DFT (PBEsol) predicts that SnZnPSb [Cc, #9] (remark: doubtful: the gap is so narrow that the bands may be inverted) has a harmonic average of the effective mass of holes over crystal directions of 0.089 m0.
rev-vdW-DF2 gives neutral Cl_i in ordered TiCl1.5Br1.5 [P-62m, #189] (24-atom supercell, referenced to the pure elements) an E_form of 0.05 eV.
r2SCAN+SOC gives a (010) slab of GaZn5Ca6 [Cmmm, #65] (15.3-Å-thick slab) (remark: doubtful: it includes the strain energy of another functional's geometry) a surface formation energy of 0.73 J m⁻².
DFT (r2SCAN) gives a (0001) slab of Ga4Ir2Sc [R-3m, #166] (20.7-Å-thick slab) an electronic density of states near the Fermi level (within about 0.2 eV) of 0.465 states/eV per atom.
vdW-DF-cx predicts that a (001) slab of TaCa3N3 [Cmcm, #63] (12.7-Å-thick slab) has a conduction band minimum below the vacuum level of 2.91 eV.
DFT (PBEsol) gives a (100) slab of Y2Ba2Ge2O [I4/mmm, #139] (9.3-Å-thick slab) a surface formation energy of 0.94 J m⁻².
DFT (LDA) predicts that a (10-11) slab of Cu2Ni2Ru [R-3m, #166] (8.8-Å-thick slab) has an electronic density of states near the Fermi level (within about 0.2 eV) of 1.187 states/eV per atom.
HSE12 gives BiSc8SbSe6 [Cmmm, #65] a calculated electronic band gap of 0.00 eV.
DFT (r2SCAN) gives neutral V_Cu in HfCu2Ba2S5 [C2/m, #12] (30-atom supercell, referenced to the pure elements) an E_form of 0.93 eV.
DFT (PBEsol) predicts that the (110) surface of CaGaI3 [C2/m] (6.5 Å film) has a conduction band minimum below the vacuum level of 2.95 eV.
DFT (r2SCAN) predicts that a neutral Hg-on-Zn antisite (site 2 of 6) in HgZn3S4 [R3m] (48-atom cell, from the pure elements) has an E_form of 1.59 eV.
DFT (r2SCAN) predicts that ordered Hf0.5Zr0.5B2 [P6/mmm, #191] has a formation enthalpy of -1.07 eV/atom.
rMS-RPBEl gives AlCoRh2 [Fm-3m, #225] a magnetic moment of 0.60 μB per atom.
DFT (PBEsol) predicts that Sn3Mg4Ca [P4/mmm, #123] has an electronic density of states near the Fermi level (within about 0.4 eV) of 0.284 states/eV per atom.
DFT (r2SCAN) gives Ti5Zr [P-62m, #189] a calculated electronic band gap of 0.00 eV.
vdW-DF-cx gives neutral P_In in Ga2InP2Sb [Cm, #8] (36-atom supercell, referenced to the pure elements) (remark: doubtful: it includes the strain energy of another functional's geometry) an E_form of 1.99 eV.